DFT results

formula; space group; functional; remark; net magnetic moment [μB per atom]
NbNd3O7; C2221; DFT-r2SCAN; 4f moments left out; 0.00